At the r²SCAN level, triclinic BaNpO4(OH)·H2O [#2] shows a root-mean-square displacement of barium atoms along a at 298 K of 0.096 angstrom, an rms displacement u_rms of Ba along [010] at T = 298 K of 0.108 angstrom, a root-mean-square displacement of barium along the c axis at 298 K of 0.095 angstrom, a root-mean-square displacement of neptunium atoms along a at 298 K of 0.085 angstrom, an rms displacement u_rms of Np along [010] at T = 298 K of 0.091 angstrom and a root-mean-square displacement of neptunium along the c axis at 298 K of 0.085 angstrom. According to HSE, Ba3Ga3TaSi2O14 [P321] has an electronic dielectric constant of 3.18, a refractive index n of 1.78, a birefringence Δn of 0.037, a sub-bandgap reflectance of 0.079 and an αe of 32.9 Å³ per formula unit.